Calculated properties

Within GGA-PBE, Co3Fe (P4/mmm) (remark: not the ground state) is found to have a magnetic moment of 1.00 μB per atom.

lithium nickel dioxide (LiNiO₂) (C2/m) (pressurized to 10 GPa) was studied in GGA-PBE, where its magnetic moment equals 0.25 μB per atom.

Ba₃ZnMnO₆ (R3̄c) was studied in PBE+U, where its magnetic moment equals 0.00 μB per atom.

Within r²SCAN, VWO₅ (Pmn2₁) is found to have a magnetic moment of 0.14 μB per atom.

GdRu2 (Fd-3m) (-2.4% biaxial strain in the (001) plane) was studied in LDA, where its magnetic moment equals 2.26 μB per atom. Experiment gives unstrained GdRu2 (MgZn2 type, P63/mmc) a saturation moment per atom of 2.1 μB (0 K).

Within GGA-PBE, CrMoC₂ (P4/mmm) is found to have a magnetic moment of 0.48 μB per atom.

CoMnNiS₄ (Imma) was studied in WC, where its magnetic moment equals 0.34 μB per atom.

Within GGA-PBEsol, Ti₃Ru₂Al₃ (Pmm2) (uniaxial strain ε = +0.8% along [100]) is found to have a magnetic moment of 0.06 μB per atom.